Calculated properties

Task: estimate the RPBE//rev-vdW-DF2 result for the reaction Al(N(CH3)2)I2* → Al(N(CH3)2)I* + I* on Al/Cu-terminated θ-CuAl2(101).
Answer: activation barrier relative to the adsorbed reactant 0.09 eV and E<sub>TS</sub> relative to the gas-phase reactant -0.86 eV

Task: estimate the r2SCAN+rVV10//rev-vdW-DF2 result for the reaction MoH2Cp2* → MoHCp2* + H* on Mo(321) precovered with 6.6 CO per nm² (1.67 nm² cell) (remark: the same calculation in rev-vdW-DF2 missed its lab check on clean surfaces' barriers; an adsorbate's ring lies on the surface, and has nearly left its metal).
Answer: activation barrier relative to the adsorbed reactant 0.39 eV

Q: What does rev-vdW-DF2 give for the reaction Ir(CF3C(O)CC(CF3)O)* → Ir* + CF3C(O)CC(CF3)O* on Ir(100) (remark: this method missed its lab check)?
A: The activation barrier relative to the adsorbed reactant is 0.97 eV.

Task: estimate the rev-vdW-DF2 result for the reaction H2O2* → 2 OH* on Rh(111) precovered with 1.9 (MeCp) per nm² (periodic surface cell of 1.57 square nanometres) (remark: this method missed its lab check on clean surfaces' barriers).
Answer: activation barrier relative to the adsorbed reactant 0.05 eV and activation energy of the reverse reaction from the separately adsorbed products 2.82 eV

Q: What does r2SCAN+rVV10//rev-vdW-DF2 give for adsorbed CHCHCHCHC splitting into adsorbed CHCHCHC and CH on the η2-CuAl(001) slab (Al/Cu-terminated, axes b < c < a) (remark: the same calculation in rev-vdW-DF2 missed its lab check)?
A: The activation barrier relative to the adsorbed reactant is 1.64 eV.

Q: What does RPBE//rev-vdW-DF2 give for the reaction Ru(Me-amd)2(CO)2* → Ru(Me-amd)(CO)2* + Me-amd* on Ru(0001) precovered with 5.0 O per nm² (1.59 nm² cell, Me-amd: N,N'-dimethylacetamidinate) (remark: the reactant is unbound in this method, so this means little)?
A: The activation barrier relative to the adsorbed reactant is 0.41 eV.

Q: What does r2SCAN+rVV10//rev-vdW-DF2 give for WOF<sub>4</sub>* dissociation to WF<sub>4</sub>* + O* on the (112) face of Si-terminated tetragonal WSi<sub>2</sub> carrying 3.2 N(CH<sub>3</sub>)<sub>2</sub> per nm² (periodic surface cell of 1.24 square nanometres) (remark: the same calculation in rev-vdW-DF2 missed its lab check on clean surfaces' barriers; the barrier may be too high, as the path starts above the reactants' lowest state; the surface itself rearranges; a lower path, on which other bonds change too, may exist; only an estimate, as no saddle converged; further bonds break past the saddle)?
A: The activation barrier relative to the adsorbed reactant is 0.85 eV.

Q: What does r2SCAN+rVV10//rev-vdW-DF2 give for the reaction TiCpCl3* → TiCpCl2* + Cl* on Si-terminated C49-TiSi2(021) (axes a < c < b) (remark: the same calculation in rev-vdW-DF2 missed its lab check; an adsorbed state has a lower form, perhaps behind a barrier; DFT didn't follow the whole path)?
A: The activation barrier relative to the adsorbed reactant is 0.20 eV.

Q: What does RPBE//rev-vdW-DF2 give for the reaction CO<sub>2</sub>* → CO* + O* on Ni/Si-terminated NiSi(111) precovered with 8.6 CO per nm² (periodic surface cell of 1.16 square nanometres) (remark: the layer rearranges into a higher form than its reference, and a lower one may exist; the reactant is unbound in this method, so this means little)?
A: The activation barrier relative to the adsorbed reactant is 0.45 eV.

Task: estimate the optB88-vdW//rev-vdW-DF2 result for the surface reaction SiF<sub>2</sub>CH<sub>3</sub>_ads → SiFCH<sub>3</sub>_ads + F_ads on tetragonal MoSi<sub>2</sub>(110) terminated by both Mo and Si atoms (remark: the same calculation in rev-vdW-DF2 missed its lab check).
Answer: activation barrier relative to the adsorbed reactant 0.65 eV

Q: What does optB88-vdW//rev-vdW-DF2 give for the reaction SiH3N(CH3)2* → N(CH3)2* + SiH3* on Si-terminated IrSi(011) (axes b < a < c) precovered with 7.6 Si per nm² (periodic surface cell of 1.57 square nanometres) (remark: the same calculation in rev-vdW-DF2 missed its lab check on clean surfaces' barriers)?
A: The activation barrier relative to the adsorbed reactant is 0.39 eV and the E<sub>TS</sub> relative to the gas-phase reactant is -0.63 eV.

Task: estimate the optB88-vdW//rev-vdW-DF2 result for the elementary step CH<sub>3</sub>C(C)NCCHN* → CH<sub>3</sub>C(C)NC* + HCN* on CoAl(110) (Al/Co termination) precovered with 3.3 AlCl per nm² (periodic surface cell of 0.91 square nanometres) (remark: the same calculation in rev-vdW-DF2 missed its lab check on clean surfaces' barriers; the barrier may be too high, as the path starts above the reactants' lowest state).
Answer: activation barrier relative to the adsorbed reactant 1.37 eV, activation energy of the reverse reaction from the separately adsorbed products 2.08 eV and difference in gas-referenced transition-state energy between the covered and clean surfaces (covered − clean) -0.05 eV

Task: estimate the r2SCAN+rVV10//rev-vdW-DF2 result for the decomposition of adsorbed Ru(cyclo[C(CH<sub>2</sub>CH<sub>2</sub>)CHCHCHCH]) to an adsorbed ruthenium atom and adsorbed cyclo[C(CH<sub>2</sub>CH<sub>2</sub>)CHCHCHCH] on the RuAl(110) surface terminated by both aluminum and ruthenium (remark: the same calculation in rev-vdW-DF2 missed its lab check; the saddle has no imaginary mode on a rigid slab; a much lower path may exist; DFT didn't follow the whole path; the slab's lower magnetic state isn't used).
Answer: activation barrier relative to the adsorbed reactant 1.71 eV

Task: estimate the optB88-vdW//rev-vdW-DF2 result for the reaction CH3OH* → CH3* + OH* on Al-terminated D023-ZrAl3(110) (remark: the same calculation in rev-vdW-DF2 missed its lab check; a lower path, on which other bonds change too, may exist).
Answer: activation barrier relative to the adsorbed reactant 1.20 eV and E<sub>TS</sub> relative to the gas-phase reactant 0.39 eV

Task: estimate the RPBE//rev-vdW-DF2 result for the reaction Al(C2H5)(Cp)* → Al(Cp)* + C2H5* on Al-terminated NiAl(100) (remark: an adsorbate's ring lies on the surface, and has nearly left its metal).
Answer: activation barrier relative to the adsorbed reactant 0.94 eV

Task: estimate the RPBE//rev-vdW-DF2 result for the reaction Si3H8* → SiH3SiH2* + SiH3* on Si-terminated NbSi2(10-12) precovered with 9.1 Cl per nm² (1.53 nm² cell) (remark: the surface itself rearranges; an adsorbed state may be short-lived; it may split as it lands; the layer has a lower arrangement that the search missed; the layer rearranges into a higher form than its reference, and a lower one may exist; the search may have missed a lower arrangement of the layer; may include a further rebuilding of the surface; getting through the layer probably has a higher barrier; only an estimate, as no saddle converged; the reactant is unbound in this method, so this means little).
Answer: activation barrier relative to the adsorbed reactant 2.52 eV